First-principles data

| Formula | Space group | Method | Bulk modulus B [GPa] |
|---|---|---|---|
| InGa3PSb2As | Pmm2 | PET-MAD-S 1.6 (machine-learned potential) | 55 |